Simulation summary

PBEsol on r²SCAN+rVV10 geometries predicts that a substrate-free HfO2 film with a thickness of 6 cation layers, cut parallel to the (001) plane of the polar Pca21 crystal (polar axis c, 1×2 cell, with 2 × (OH⁻ added on the positive face and H⁺ added on the negative face), doped with 1 Nb for Hf and 1 N for O per 52 Å² cell, dopants in the outermost cation layer at the polarization's positive face) (remark: the same calculation in r2SCAN+rVV10 missed its lab check; includes a lasting rearrangement of the host) has a segregation energy from the film's middle (negative if favorable) of -1.101 eV per Nb. PBE0-D3(BJ)//ωB97X-D3(BJ) gives the gas-phase protolysis Ru(C2H5)Cp(CO)2 + HCOOH → Ru(HCOO)Cp(CO)2 + C2H6 (remark: the same calculation in ωB97M-V missed its lab check on activation energies; one step's saddle wasn't found in DFT) a singlet TS enthalpy at 298 K with respect to the isolated reactants (step 1 of 2) of 100.2 kJ/mol. PBEsol at r²SCAN's lattice gives P_O in InGaZnO4 (space group P2/m) (Ga and Zn ordered in rows, charge -1, Cs symmetry, atom: the defect's P, with 1 Zn and 3 In as neighbours) (remark: the structure may be metastable in r2SCAN) an ω_E (stiffest axis, all other atoms clamped) of 477 cm⁻¹. DFT (r2SCAN) gives interstitial H at the Σ3 (111)[1-10] symmetric tilt grain boundary in fluorite NiSi2 (one solute atom per 0.88 nm²) (remark: not checked against measurements) a ΔW_sep per solute atom (Rice-Wang), solute at the most stable site of either fracture surface, negative for embrittlement of -0.53 eV, a W_sep(segregated) − W_sep(clean), solute at the lowest-energy site on either fracture surface of -0.10 J m-2 and an energy to transfer the solute from an interstitial site in bulk NiSi2 to its most stable site on either fracture surface of -2.12 eV. rev-vdW-DF2 predicts that a substitutional indium impurity on a host site 2.2 Å below the stepped (211) face of iridium (remark: this method missed its lab check on pure metals) has a formation energy of substitutional In at the Ir site relative to InH3(g) − 3/2 H2(g) and Ir(s) of -1.69 eV and an E_segr from a like site at 4.6 Å depth to this site (negative if exothermic) of -0.42 eV. r²SCAN+rVV10 predicts that a C atom (in C2H5Zn; bonded to 2 H, C and Zn) of the adsorbed product of the step O-H* + ZnEt2 → O-ZnEt* + C2H6 on hydroxylated monoclinic HfO2(-111), with 2.3 terminal OH and 2.3 bridging OH per nm² (coverage 0.76 per nm²) (remark: the product may have lower forms) has a d(C–H) of 1.09 Å, a r(C-C) of 1.54 Å, a d(C–Zn) of 1.94 Å and a height above the topmost non-hydrogen atom of the adsorbate-free surface of 2.0 Å. B3LYP-D4/C-PCM gives the Si–O bond-breaking reaction of the SiO2 model cluster Si(OH)3-OSiH3 with HO2⁻ (O–O bond retained) in water (3 additional explicit water molecules, 1 M etchant, associative mechanism) (remark: this method missed its lab check) an increase in Gibbs energy at 25 °C across the pair of points setting the barrier in ωB97M-V of 79.3 kJ/mol. r²SCAN on HSE06 geometries gives an Al_Si-Au_Si pair in Si (charge +1, spin 1/2, about Cs symmetry, nucleus: Si with 4 Si at 2.35 to 2.36 Å, 3.74 Å from the atom with the most spin, mean of 2 alike) a net unpaired spin inside the atomic Voronoi polyhedron of 0.029 electrons. DFT (r2SCAN) predicts that CeO2 (space group Fm-3m) (fluorite structure, uniaxial tension along [110], all other stress components relaxed) (remark: past the first instability in r2SCAN) has a minimum acoustic wave modulus ρv_min² (15% strain in tension) of 15.4 GPa and a minimum acoustic wave modulus ρv_min² (22.5% strain in tension) of -10.3 GPa. r²SCAN+rVV10 gives a surface N atom (bonded to 5 Ta, and to Si of the adsorbate; 0.4 Å below the adsorbate-free surface's top heavy atom) beside reacted SiH4 (split into SiH2 (on N and Ta) and 2 × H (on Ta)) on clean, distorted cubic TaN(100) surface (0.65 nm⁻² coverage) (remark: the thin slab distorts; the surface is metastable, as it has a lower form; other products may be lower) a shortest N–Ta bond of 2.28 Å, a maximum N–Ta bond length of 2.31 Å and a bond length between surface N and adsorbate Si of 1.86 Å. RPBE//rev-vdW-DF2 predicts that the reaction Ru(CH3C(CH2)C(CH2)CH2)* → Ru* + CH3C(CH2)C(CH2)CH2* on Ru/Si-terminated CsCl-type RuSi(110) (remark: a much lower path may exist; DFT didn't follow the whole path) has an activation barrier relative to the adsorbed reactant of 2.95 eV. r²SCAN+rVV10 gives a Hf monomer on Ru(0001) a nearest-neighbor Ru distance at the lowest-energy site of 2.48 Å, a vertical distance above the outermost atom of the clean surface, at the minimum-energy site of 1.90 Å, a Bader charge at the most stable site of 1.17 e, an adatom spin moment magnitude (Hirshfeld) at the preferred adsorption site of 0.00 Bohr magnetons and an energy in the hcp hollow less that in the fcc hollow of -0.347 eV.